Computed values

At the SevenNet-0 (machine-learned potential) level, Ni2TaZr3 in Fmm2 shows a shear modulus (Hill average) of 21.30 GPa, a Young's modulus (Hill average) of 60.98 GPa, a Poisson's ratio (Hill average) of 0.431, a longitudinal speed of sound in a polycrystal of 4.455 km/s, a transverse speed of sound in a polycrystal of 1.548 km/s and an elastic Debye temperature of 200.6 K.
According to PET-OMat-S (machine-learned potential), Al3AsPSb in Cm has a shear modulus (Hill average) of 37.08 GPa, a Young's modulus (Hill average) of 93.31 GPa, a Poisson's ratio (Hill average) of 0.258, a Vickers hardness (empirical estimate) of 5.600 GPa, a longitudinal speed of sound in a polycrystal of 5.720 km/s and a transverse speed of sound in a polycrystal of 3.266 km/s.
At the SevenNet-l3i5 (machine-learned potential) level, PtRhSi2Ti2 in P-6m2 (remark: doubtful: it relaxed to a cell whose proportions differ from the given one's by over 8%) shows a shear modulus (Hill average) of 42.99 GPa, a Young's modulus (Hill average) of 119.3 GPa, an elastic constant C11 of 267.5 GPa, an elastic constant C12 of 195.4 GPa, an elastic constant C13 of 138.0 GPa and an elastic constant C33 of 182.8 GPa.
At the LDA+U level, BaSrZnMoO6 in F-43m shows a shear modulus (Hill average) of 74.42 GPa, a Young's modulus (Hill average) of 193.4 GPa, an elastic constant C11 of 247.1 GPa, an elastic constant C12 of 117.7 GPa and an elastic constant C44 of 81.69 GPa.
According to MACE-MPA-0 (machine-learned potential), Bi2K2MgSr in P-4m2 has a shear modulus (Hill average) of 9.09 GPa, a Young's modulus (Hill average) of 23.43 GPa, an elastic constant C11 of 32.72 GPa, an elastic constant C12 of 9.35 GPa, an elastic constant C13 of 13.31 GPa and an elastic constant C33 of 29.36 GPa.
According to r2SCAN meta-GGA, As2CuIn3Se2 in P-4m2 has a shear modulus (Hill average) of 25.21 GPa, a Young's modulus (Hill average) of 65.99 GPa, an elastic constant C11 of 100.0 GPa, an elastic constant C12 of 28.23 GPa, an elastic constant C13 of 46.66 GPa and an elastic constant C33 of 75.26 GPa.
At the rigid-ion Morse (force field) level, GeMgO4Zn in Imma shows a shear modulus (Hill average) of 78.11 GPa, a Young's modulus (Hill average) of 203.7 GPa, a Poisson's ratio (Hill average) of 0.304, a longitudinal speed of sound in a polycrystal of 7.322 km/s, a transverse speed of sound in a polycrystal of 3.886 km/s and an elastic Debye temperature of 592.7 K.
At the PET-OMat-S (machine-learned potential) level, Fe5In in P-3m1 shows a shear modulus (Hill average) of 49.50 GPa, a Young's modulus (Hill average) of 131.2 GPa, an elastic constant C11 of 225.8 GPa, an elastic constant C12 of 94.62 GPa, an elastic constant C13 of 64.64 GPa and an elastic constant C33 of 230.0 GPa.
At the PET-OMAD-S (machine-learned potential) level, CSi6Sn in Cm shows a shear modulus (Hill average) of 47.87 GPa, a Young's modulus (Hill average) of 122.0 GPa, a highest zone-centre vibration of the computed cell of 700.0 cm⁻¹, a Poisson's ratio (Hill average) of 0.274, a Vickers hardness (empirical estimate) of 7.228 GPa and a longitudinal speed of sound in a polycrystal of 6.772 km/s.
At the SevenNet-l3i5 (machine-learned potential) level, BiGa2O8Ta in Cmmm shows a shear modulus (Hill average) of 74.07 GPa, a Young's modulus (Hill average) of 193.8 GPa, a Poisson's ratio (Hill average) of 0.308, a longitudinal speed of sound in a polycrystal of 5.881 km/s, a transverse speed of sound in a polycrystal of 3.096 km/s and an elastic Debye temperature of 453.1 K.
According to DFT-LDA, PdPtS2 in I4122 has a shear modulus (Hill average) of 27.78 GPa, a Young's modulus (Hill average) of 78.16 GPa, a highest zone-centre vibration of the computed cell of 461.8 cm⁻¹, an energy of mixing from PtS and PdS in the P42/mmc structure of -0.397 meV/atom and a Poisson's ratio (Hill average) of 0.407.
According to MACE-MPA-0 (machine-learned potential), Ga2GePd2 in P-3m1 has a shear modulus (Hill average) of 26.02 GPa, a Young's modulus (Hill average) of 71.52 GPa, an elastic constant C11 of 119.3 GPa, an elastic constant C12 of 70.21 GPa, an elastic constant C13 of 80.68 GPa and an elastic constant C33 of 168.3 GPa.
According to DFT (PBEsol), vacancy-ordered double perovskite Cl6Rb2Ti in Fm-3m has a shear modulus (Hill average) of 7.45 GPa, a Young's modulus (Hill average) of 18.98 GPa, an elastic constant C11 of 21.06 GPa, an elastic constant C12 of 10.41 GPa and an elastic constant C44 of 9.34 GPa.
According to PET-MAD-S 1.6 (machine-learned potential), AgCuY2 in P4/mmm has a shear modulus (Hill average) of 31.67 GPa, a Young's modulus (Hill average) of 82.34 GPa, an elastic constant C11 of 111.5 GPa, an elastic constant C12 of 43.80 GPa, an elastic constant C13 of 49.51 GPa and an elastic constant C33 of 108.3 GPa.
According to SevenNet-0 (machine-learned potential), Al5As4In2P3 in R3m has a shear modulus (Hill average) of 27.11 GPa, a Young's modulus (Hill average) of 71.36 GPa, an elastic constant C11 of 111.7 GPa, an elastic constant C12 of 47.94 GPa, an elastic constant C13 of 39.39 GPa and an elastic constant C33 of 106.7 GPa.
According to DFT (PBEsol), Br2Cs2ORb2 in I4/mmm has a shear modulus (Hill average) of 5.69 GPa, a Young's modulus (Hill average) of 14.96 GPa, an elastic constant C11 of 30.70 GPa, an elastic constant C12 of 5.45 GPa, an elastic constant C13 of 5.92 GPa and an elastic constant C33 of 24.56 GPa.